HfZrSe4 (I-4m2), (100)-oriented surface, 10.5 Å film by DFT-PBE => IP 5.74 eV
TiSnS4 (C2/m) by PBE+D3(BJ) => DOS near E_F (about ±0.4 eV) 0.210 states/eV per atom
BiSbTe3, neutral bismuth antisite on the antimony site (BiSb) in a sheet, 20-atom cell by HSE06@PBE (remark: doubtful) => computed largest energy gap near the Fermi level 1.240 eV
Au3Ag (R-3m) by DFT-PBE (remark: doubtful) => DOS near E_F (about ±0.4 eV) 0.331 states/eV per atom
Ge3Si3N8 (Imm2), neutral nitrogen interstitial (N_i), 28-atom cell by DFT-PBE => maximum host-atom displacement 0.481 angstrom
rhombohedral GeTe, (11-20)-oriented surface, 16.9 Å film by RPBE => IP 4.64 eV
Ga3Al3N5P (P3m1), neutral vacant gallium site (VGa) (site 1 of 3), 36-atom cell by DFT (LDA) => DOS near E_F (about ±0.4 eV) 0.218 states/eV per atom
ZnSiAsBi (R3m), tin at the arsenic position (SnAs), 1 in 7 by DFT-PBEsol => cell parameter a 4.183 angstrom, c lattice constant 20.61 angstrom, mean dopant–neighbour distance over the 4 closest atoms 2.567 angstrom, lattice volume change on a per-atom basis 1.591 %